According to TASK, oxygen-vacancy–selenium complex near the interface of an amorphous SiO2 film on amorphous InGaZnO4 (0.8 angstroms inside the InGaZnO4 (amorphous) from interface 1) (remark: one site in one model; a metastable level in HSE06; the same calculation in HSE06 missed its lab check) has a transition level above valence band of amorphous InGaZnO4 (+2/+1) of 1.14 eV.